First-principles data

crystal & symmetry & system & functional & remark & result \\
\hline
non-crystalline InGaZnO$_4$ & - & O atom (bonded to 3 In; 2.93 Å from the defect) at an O vacancy holding one H (charge -1; as H on metal; the missing O was bonded to 1 In, 1 Ga and 1 Zn; nearest metals Ga at 1.4 Å, In at 1.7 Å, Zn at 2.2 Å, Zn at 3.3 Å and In at 3.5 Å) & r2SCAN meta-GGA & such values missed their lab check; a learned potential made the glass; metals trap two of the electrons, and in HSE06 such forms are almost never as stable as charge +1 & ¹⁷O NMR quadrupolar coupling parameter C_Q 6.58 MHz; EFG asymmetry parameter η 0.54 \\
the reaction Al(N(CH3)2)F* → AlF* + N(CH3)2* on Al-terminated Al3Ta(110) & - & - & r2SCAN+rVV10//rev-vdW-DF2 & the same calculation in rev-vdW-DF2 missed its lab check & barrier height from the adsorbed reactant to the transition state 1.21 eV \\
Al3Sc & Pm-3m & randomly placed Al vacancies, 2.9 per 100 lattice sites, or 4% of the Al sites, atoms at rest, averaged over directions & r2SCAN + Kubo-Greenwood on PBEsol geometries & not checked against measurements & residual (zero-temperature) resistivity 29.7 μΩ cm; ratio of residual resistivity ρ$_0$ to defect content 10 μΩ cm per % of sites \\
Co_Hf in free-standing monolayer 1T-HfS$_2$ & - & - & rev-vdW-DF2 & - & most stable charge state for E$_F$ at midgap -1 e \\
wet-chemical oxidation of the Ge-Si bond in SiGe (Ge(SiH$_3$)(OH)$_2$-SiH$_3$ cluster) by F⁻-containing aqueous H$_2$O$_2$ & - & 3 further explicit waters, etchant at 1 mol/L, its parts already together, multistep oxidation & ωB97M-V/C-PCM//B3LYP-D4 & this method missed its lab check; the change with temperature is unreliable; ωB97M-V's barriers for Ge and SiGe are far above those from measured etch rates & base-10 logarithm of the per-bond Eyring rate in s⁻¹ at 80 °C and a pre-associated etchant concentration of 1 mol L⁻¹ 2.3 \\
amorphous SiO2 with 4.1 OH per nm² & - & surface O atom (bonded to Si, and to Hf of the adsorbate; accepting an H bond from O; 0.1 Å below the adsorbate-free surface's top heavy atom) beside reacted Hf(NEt2)4 (turned into C16H41HfN4 (with H from the slab, on O)), coverage 0.34 per nm² & HSE06 ΔSCF on r2SCAN+rVV10 geometries & its lab check passed, but had no case like this; one small patch, and a learned potential made the glass; the surface is metastable, as it has a lower form; other products may be lower & E$_B$(O 1s) (adsorbate-free surface E$_{vac}$ = 0, calibrated to one experimental line) 536.28 eV; E$_B$(O 1s) − E$_B$(substrate O 1s) -1.89 eV \\
180° domain wall parallel to (11$\bar{2}$0) in ZnS (wurtzite, P6_3mc) & - & the armchair inversion boundary, at -4% biaxial strain across the polar axis & r2SCAN+rVV10 & this method missed its lab check & expansion across the domain wall 10 pm \\
Mo(110) (clean surface) & - & tetrakis(dimethylamido)molybdenum adsorbed on a full inhibitor layer of aniline (bound by aniline → C6H6N* + ½ H2; 2.6 per nm²), less one molecule per cell,, 1.54 nm² cell & rev-vdW-DF2//r2SCAN+rVV10 & not checked against measurements; its electronic state is in doubt & non-dissociative adsorption energy (negative if bound) -0.84 eV \\
wurtzite GaN with Sr on 8.33% of the cation sites and Ti on 8.33% of the cation sites & - & stress-free, one quasi-random Ga40Sr4Ti4N48 cell, single domain & r2SCAN+rVV10 & not checked against measurements & piezoelectric stress constant e33 0.84 C/m²; piezoelectric stress constant e31 -0.34 C/m²; piezoelectric stress constant e15 -0.32 C/m²; piezoelectric modulus e$_{31}$,f of a laterally clamped film -0.63 C/m² \\
monoclinic HfO$_2$ & - & hydrogen–carbon complex (H$_\text{i}$–C$_\text{O}$), on the O site with 3 Hf neighbours at a mean 2.08 Å, net spin 0 μB at charge +3 and 1 μB at charge +2, in a metastable form at charge +3 & DD-r2SCAN & it has rearranged away from the named sites; one charge is never the lowest (negative U); one vibration describes it poorly; the host also self-traps holes; such values missed their lab check & FWHM at 0 K of the luminescence from hole capture by a centre of charge +2 0.41 eV \\
ordered Hf$_{0.5}$Zr$_{0.5}$O$_2$ & Pc, no. 7 & aluminum replacing hafnium, polar orthorhombic phase, Hf and Zr in alternate (001) planes, charge +1, spin 1, about C1 symmetry, nucleus: O with 2 Zr at 2.04 to 2.16 Å and 1 Hf at 2.05 Å, 2.72 Å from the atom with the most spin & r2SCAN on HSE06 geometries & a lower, rearranged state exists; in a test radical the isotropic part was over 25% off the all-electron value & isotropic ¹⁷O HFCC -7.48 MHz; b(¹⁷O) in A∥ = a + 2b -4.61 MHz \\
Cu & Fm-3m & C migration by the interstitial mechanism & PBEsol + harmonic transition-state theory on rescaled r2SCAN geometries and vibrations & the same calculation in r2SCAN missed its lab check on diffusivities & log₁₀ D (D in m²/s) at 100 °C -21.8; log₁₀ D (D in m²/s) at 400 °C -14.6; log₁₀ D (D in m²/s) at 800 °C -11.2; activation energy for diffusion from the Arrhenius slope at 400 °C 1.20 eV; common logarithm of the diffusion frequency factor D₀ in m²/s at 400 °C -5.6 \\
Cr on N's site in free-standing monolayer h-BN & - & - & rev-vdW-DF2 & depends on the cell's size; not checked against measurements & formation energy when neutral (from bcc Cr and N2 gas) 9.51 eV \\
bare (100) face of TiN & - & surface Ti atom (bonded to 5 N, and to F of the adsorbate; 0.2 Å above the adsorbate-free surface's top heavy atom; one of 3 alike) beside reacted ClF3 (split into Cl (on Ti) and 3 × F (on Ti)), coverage 0.86 per nm² & r2SCAN on r2SCAN+rVV10 geometries & other products may be lower & ground-state QTAIM charge of Ti 2.06 e; Bader charge on core-ionised Ti, counting the hole's positive charge 1.70 e \\
bare W(110) & - & MoCl5 adsorbed on a full inhibitor layer of isopropanol (bound by iPrOH → C3H7O* + ½ H2; 4.0 per nm²), 1.48 nm² cell & rev-vdW-DF2//r2SCAN+rVV10 & not checked against measurements; the inhibitors move aside, over an unknown barrier & non-dissociative adsorption energy (negative if bound) -4.23 eV \\
3C-SiC & - & iron replacing silicon, charge -1, 5 unpaired electrons, no free-carrier scattering, 1e20 defects/cm³, 300 K, relaxation-time approximation & PBEsol (partly with r2SCAN force constants) + T-matrix and Boltzmann transport & the same calculation in r2SCAN missed its lab check on dopants that give free carriers; the defect's scattering is probably a little low; leaves out scattering by the defect's spin or reorientation; may not be converged in the phonon mesh & frequency below which phonons contribute 50% of κ$_L$ 2.9 THz; phonon mean free path ℓ at which the normalised accumulated κ is 50% 990 nm \\